First-principles data

crystal, space group, case, method, remark, result
WC, P-6m2, Ca on W's site, r²SCAN, -, Ca Bader charge 1.20 e; magnetic moment on the Ca atom 0.05 μ_B; trace of the relaxation volume tensor 6.6 Å3; d_min(Ca-C) 2.33 Å; d_min(Ca-W) 2.84 Å
baddeleyite (zirconium dioxide), -, "defect pair of a Nb atom occupying a Zr lattice site and a Ca atom occupying a Zr lattice site (Nb_Zr–Ca_Zr), charge -1, atom: Ca with 7 O at 2.20 to 2.38 Å, part of the defect", r²SCAN, -, Ca Bader charge q (ground state) 1.57 e
NiSi2 (nickel disilicide), No. 225, Ca atom occupying a Ni lattice site (Ca_Ni), r²SCAN, -, Ca Bader charge 1.18 e; magnetic moment on the Ca atom 0 μ_B; trace of the relaxation volume tensor 21.2 Å3; d_min(Ca-Si) 2.58 Å; d_min(Ca-Ni) 2.99 Å
VN, P-6m2, "Ca migration by the vacancy mechanism, on V's site, paired with a vacancy of V", r²SCAN, a structure wasn't relaxed in its final electronic state, "Q_Bader(Ca), lowest-energy state 1.28 e; Ca magnetic moment in the lowest-energy configuration 0.02 μ_B; defect-induced volume change upon relaxation, lowest-energy state 7.3 Å3; shortest Ca-N distance in the lowest-energy state 2.14 Å; shortest Ca-V distance in the lowest-energy state 2.67 Å"
Ti3SiC2 (titanium silicocarbide), No. 194, Ca atom occupying a Si lattice site (Ca_Si), r²SCAN, -, Ca Bader charge 0.92 e; magnetic moment on the Ca atom 0 μ_B; trace of the relaxation volume tensor 10.1 Å3; d_min(Ca-Ti) 2.81 Å; d_min(Ca-Si) 3.05 Å; d_min(Ca-C) 3.62 Å
one Ca atom on a free-standing octahedral (1T) PtSe2 monolayer missing one Se atom from its upper face, -, where it lands from above, r2SCAN+rVV10, -, "q_Bader(Ca) 1.47 e; Hirshfeld atomic spin moment, Ca 0.17 μ_B; N↑ − N↓ 2 μ_B; d_min(Ca–Pt) 2.82 Å"
TaB2 (tantalum diboride), No. 191, Ca atom occupying a Ta lattice site (Ca_Ta), r²SCAN, -, Ca Bader charge 1.13 e; magnetic moment on the Ca atom 0 μ_B; trace of the relaxation volume tensor 4.2 Å3; d_min(Ca-B) 2.46 Å; d_min(Ca-Ta) 3.10 Å